Simulation summary

When the band of the Hf-O stretch of OH bonded to Hf (the lower in wavenumber of 2 such; one mode per cell) at the reacting site after the step O-HfCl2(OH)* + H2O → O-HfCl(OH)2* + HCl (earlier: HfCl4 binds at O-H and loses Cl as HCl, then H2O replaces the grafted group's Cl with OH, releasing HCl) on α-cristobalite SiO2(101) with 4.9 single silanols per nm² (1.6 nm² cell) is calculated with rev-vdW-DF2 (remark: the product may have lower forms), the mean length of the stretching bonds is 2.016 Å.